{"formula": "HfSiO4", "sg": "I41/amd", "case": "vacancy of O next to a vacancy of O, charge -3, spin 1/2, about C1 symmetry", "xc": "r²SCAN on HSE06 geometries", "net spin on all the Hf atoms [electrons]": 0.64, "net spin on all the O atoms [electrons]": 0.23, "net spin on all the Si atoms [electrons]": 0.13}
{"formula": "H_i near the SiO2/GaN interface, both polar faces of GaN", "case": "within amorphous SiO2, 0.1 Å from interface 2, where it meets the (000-1) nitrogen face of GaN, attached to 1 N at charge +1 versus 1 Si at charge -1", "xc": "TASK", "remark": "one site in one model; shallow levels aren't counted", "stable charge with the Fermi level at the VBM of GaN [e]": 1, "stable charge with the Fermi level at the CBM of GaN [e]": -1}
{"formula": "interstitial O in amorphous Ga-Zn oxide (Ga:Zn = 5:1)", "case": "at a site where it rests at charge 0 as a peroxide ion, with O bonded to Ga at 1.82 Å, and O bonded to Zn at 1.92 Å, Ga at 1.92 Å, Fermi level at the conduction band minimum, against ½O2", "xc": "DFT (r2SCAN)", "remark": "a learned potential made the glass; not checked against measurements, and a related check on crystals missed; one site in one model", "formation energy (charge 0) [eV]": 1.25, "formation energy (charge -2) [eV]": -1.85}
{"formula": "clean (2×2)-reconstructed AlN(000-1) with aluminum adatoms", "case": "neutral In atom on Al's site, slab model with a 1.00 nm² lateral cell", "xc": "r²SCAN+rVV10", "remark": "this method missed its lab check", "segregation energy from the sixth atomic layer to an adatom's place (negative if favourable) [eV]": -1.48, "segregation energy from the sixth atomic layer to the second atomic layer (negative if favourable) [eV]": -1.28, "segregation energy from the sixth atomic layer to the fourth atomic layer (negative if favourable) [eV]": -0.04}
{"formula": "monoclinic gallium oxide", "case": "N_i, overall spin moment 0 μB when the defect charge is +3, 1 μB when it is +2, metastable arrangement when it is +3", "xc": "DFT (r2SCAN)", "remark": "the same atoms are lower as another defect; the host also self-traps holes; such energies were too low in their lab check", "vertical photoionization energy (hole release from charge +3) [eV]": 1.89}
{"formula": "initially bare CoSi2(111), ending in a Si-Co-Si trilayer, after adsorbing 24.6 H per nm²", "case": "removal of one surface atom as SiH4(g), 1.10 nm² cell", "xc": "rev-vdW-DF2//r²SCAN+rVV10", "remark": "not checked against measurements; a rebuilt layer, which a real surface needn't reach; an upper bound", "removal energy (at the easiest site found, with any ligands taken from the surface) [eV]": -0.18}
{"formula": "amorphous InGaZnO4 (cooled at 3 K/ps)", "case": "O atom (bonded to 1 Ga and 2 Zn; 2.82 Å from the defect) at an O vacancy holding two H (charge 0; as two H on metals; the missing O was bonded to 1 In, 1 Ga and 1 Zn; nearest metals Zn at 2.1 Å, In at 2.1 Å, Zn at 2.7 Å, Ga at 3.0 Å and Ga at 3.1 Å)", "xc": "DFT (r2SCAN)", "remark": "such values missed their lab check; a learned potential made the glass", "quadrupole coupling C_Q of ¹⁷O [MHz]": 4.86, "field-gradient asymmetry η": 0.29}
{"formula": "a-HfO2 slab with 6.7 surface OH per nm²", "case": "reaction [C4H9S]* + Hf(OtBu)4 → OtBu* + [C4H9S]Hf(OtBu)3 (Hf(OtBu)4 = tetrakis(tert-butoxo)hafnium) at a full inhibitor layer of butanethiol (bound by BuSH + OH* → C4H9S* + H2O; 3.3 per nm²), 1.19 nm² periodic slab, gas held at 10 Pa", "xc": "transition-state theory on r²SCAN+rVV10", "remark": "not checked against measurements; crowded by its periodic images; from a constrained structure, not a true saddle; one patch of a glass that a learned potential made; with estimated vibrations", "log10 of the prefactor of the reaction from the adsorbed state in s⁻¹ (250 °C)": 9.6, "log10 of the rate constant of the reaction from the adsorbed state in s⁻¹ (250 °C)": -8.1}
{"formula": "one absorbed water molecule (undissociated or split into a hydroxyl pair) in an amorphous oxide with cation ratio In:Ga:Zn = 4:2:3", "case": "at a site beside a void where it rests at charge 0 as two hydroxyls, with O bonded to Zn at 2.12 Å, In at 2.18 Å, In at 2.21 Å, and O bonded to In at 2.19 Å, In at 2.25 Å, In at 2.43 Å", "xc": "DFT (r2SCAN)", "remark": "a learned potential made the glass; not checked against measurements, and a related check on crystals missed; one site in one model", "energy as two hydroxyls less that as the whole molecule [eV]": -0.78}
{"formula": "hydroxylated α-Al2O3(0001) surface with 15.3 bridging OH groups per nm²", "case": "band of the bend of OH bonded to two Al (mixed with the Al-O stretch of OH bonded to two Al; the 4th highest in wavenumber of 4 such; one mode per cell) at the reacting site after the step O-H* + O-MoF5* → (O)2MoF4* + HF (earlier: MoF6 binds at O-H and loses F as HF), computational cell 1.4 nm² in area", "xc": "rev-vdW-DF2", "remark": "not checked against measurements; the product may have lower forms; less sure, as it couples to atoms that were held", "infrared intensity (per cell, field normal to the surface) [km/mol]": 7.1}
{"formula": "gaseous W(OH)3", "case": "name: trihydroxotungsten", "xc": "ωB97M-V without VV10//ωB97X-D3(BJ)", "remark": "not checked against measurements; a ground state's spin is unsure", "mean static electronic polarizability [Å³]": 8.37}
{"formula": "bare W(110)", "case": "reaction C5H13O2Si* → C3H7* + C2H6O2Si* at a full inhibitor layer of trimethoxy(propyl)silane (bound by Si(nPr)(OMe)3 → SiC5H13O2* + CH2O* + ½ H2; 2.0 per nm²), 1.48 nm² cell", "xc": "transition-state theory on r²SCAN+rVV10", "remark": "this method missed its lab check on layers' densities and losses; an unconfirmed saddle; the product can fall back, so it assumes a further step that takes 1 s; the products may lie far above their lowest places; with estimated vibrations", "log10 of the net rate per site in s⁻¹, ignoring competing reactions (150 °C)": -13.0, "log10 of the net rate per site in s⁻¹, ignoring competing reactions (250 °C)": -10.5, "log10 of the net rate per site in s⁻¹, ignoring competing reactions (350 °C)": -8.8, "log10 of the net rate per site in s⁻¹, ignoring competing reactions (450 °C)": -7.6}
{"formula": "clean Mo(110) surface", "case": "inhibitor layer of methoxytrimethylsilane (bound by SiMe3(OMe) → SiC4H11O* + ½ H2), 1.54 nm² of surface per supercell", "xc": "optB88-vdW//r²SCAN+rVV10", "remark": "r2SCAN+rVV10 missed its lab check on layers' densities and losses; its electronic state is in doubt", "reaction energy per added molecule (from 2.6 to 3.3 per nm²) [eV]": 0.77}
{"formula": "3R-molybdenum disulfide", "case": "H_S, site 3a, first shell 3 × Mo at 2.40 Å on average, in the dopant's best-case growth limit, with H at -0.71 eV and S at -1.49 eV versus their elemental reference phases", "xc": "r²SCAN+rVV10 with HSE06 band edges", "remark": "an unsure finite-size correction; not checked against measurements", "formation energy with Fermi level at valence band top (charge -3) [eV]": 6.42}
{"formula": "a free-standing (111) film of 5 cation layers cut from monoclinic (P21/c) Hf0.5Zr0.5O2", "case": "Hf and Zr in alternate planes, with 4 × (O added as a peroxide) on each face per 49 Å² cell", "xc": "r²SCAN+rVV10", "remark": "not checked against measurements", "effective coordination number in cation layer 1 (counted from the face with the higher vacuum level)": 7.1, "effective coordination number in cation layer 2 (counted from the face with the higher vacuum level)": 6.7, "effective coordination number in cation layer 3 (counted from the face with the higher vacuum level)": 6.7, "effective coordination number in cation layer 4 (counted from the face with the higher vacuum level)": 6.7, "effective coordination number in cation layer 5 (counted from the face with the higher vacuum level)": 7.2}
{"formula": "bare TiN(100) slab", "case": "reaction Ru(EtCp)2 → C14H17Ru* + H* (by C-H scission, on the surface's metal atoms; Ru(EtCp)2 = bis(ethylcyclopentadienyl)ruthenium) at a full inhibitor layer of benzotriazole (bound by benzotriazole → C6H4N3* + ½ H2; 5.0 per nm²), less one molecule per cell,, 1.78 nm² of surface per supercell", "xc": "optB88-vdW//r²SCAN+rVV10", "remark": "not checked against measurements; from a constrained structure, not a true saddle", "transition-state energy (relative to the separated reactants) [eV]": 2.86, "activation barrier (from the adsorbed state) [eV]": 3.69, "shift of the transition-state energy by the inhibitor (inhibited less uninhibited surface, each at its best site) [eV]": 2.65}
{"formula": "NiAl (nickel monoaluminide)", "sg": "Pm-3m", "case": "tensile axis [111], superimposed isotropic tension held at 2 GPa, remaining stresses relaxed, with the hydrostatically expanded crystal as the stress and strain reference", "xc": "DFT (r2SCAN)", "distance between the Ni-Al neighbours that the load stretches most (at 0% tensile strain) [Å]": 2.487, "distance between the Ni-Al neighbours that the load stretches most (at 1% tensile strain) [Å]": 2.512, "distance between the Ni-Al neighbours that the load stretches most (at 2.5% tensile strain) [Å]": 2.549, "distance between the Ni-Al neighbours that the load stretches most (at 5% tensile strain) [Å]": 2.611, "distance between the Ni-Al neighbours that the load stretches most (at 7.5% tensile strain) [Å]": 2.673, "distance between the Ni-Al neighbours that the load stretches most (at 10% tensile strain) [Å]": 2.735}
{"formula": "ZrO2 in the amorphous state", "case": "one Ar atom, transition state at a single cell's bottleneck: centre to nearest atom of the empty glass 2.23 Å, shortest guest–glass separation Ar···O 2.59 Å", "xc": "r²SCAN+rVV10", "remark": "a learned potential made the glass; bonds of the glass change; what the saddle joins is unconfirmed; the barrier is only a lower bound for its path", "Bader charge of Ar [e]": -0.04, "largest displacement of an atom of the glass [Å]": 3.40, "strain energy of the glass [eV]": 3.96, "strain energy that stays once the gas is removed [eV]": 3.19}
{"formula": "F on O's site in amorphous Ga-Zn oxide (Ga:Zn = 1:5)", "case": "charge +1, as a fluoride ion, with F bonded to Ga at 1.83 Å, Zn at 2.01 Å", "xc": "DFT (r2SCAN)", "remark": "a learned potential made the glass", "highest harmonic wavenumber of the defect's atoms, with the host held [cm-1]": 503, "Bader charge of that F [e]": -0.77}
{"formula": "clean Ru(0001) surface", "case": "surface Ru atom (bonded to 9 Ru, and to C of the adsorbate; level with the adsorbate-free surface's top heavy atom; one of 3 alike) beside the adsorbed product of the step OMe* → O* + CH3* (earlier: OMe is adsorbed alone), adsorbate coverage of 0.99 per nm²", "xc": "PBEsol ΔSCF on r²SCAN+rVV10 geometries", "remark": "the product may have lower forms", "core-level Ru 3d5/2 binding energy (from the Fermi level, calibrated to one measured line) [eV]": 279.83, "core-level Ru 3d5/2 binding-energy shift (relative to the substrate's own line) [eV]": -0.16}
{"formula": "wurtzite Al0.67Sc0.33N containing 16.7 at.% lutetium relative to total cations", "case": "no applied stress, one SQS realization with cell contents Al24Sc16Lu8N48", "xc": "DFT (r2SCAN)", "remark": "the same calculation in r2SCAN+rVV10 missed its lab check", "electromechanical coupling kt² [%]": 29.4}
{"formula": "Os", "sg": "P63/mmc", "case": "slip by 1/3[-12-10] on (10-10), under 2% compressive biaxial strain in the plane", "xc": "PBEsol on r²SCAN geometries", "remark": "not checked against measurements", "unstable stacking fault energy (relaxed only along the normal) [mJ/m²]": 1382}
{"formula": "I⁻ production by DEA to gas-phase MoO2I with MoO2 as the neutral fragment", "xc": "ωB97M-V//ωB97X-D3(BJ)", "remark": "not checked against measurements", "thermochemical threshold energy at 0 K [eV]": 0.14}
{"formula": "ZnO (zinc oxide)", "case": "Cu_Zn-F_O complex, charge +1, spin 1/2, about Cs symmetry, nucleus: O with 4 Zn at 1.97 to 1.98 Å, 5.05 Å from the atom with the most spin", "xc": "r²SCAN on HSE06 geometries", "remark": "in a test radical the isotropic part was over 25% off the all-electron value", "isotropic ¹⁷O hyperfine coupling a [MHz]": -2.13, "axial ¹⁷O hyperfine coupling b (A∥ = a + 2b) [MHz]": -1.24}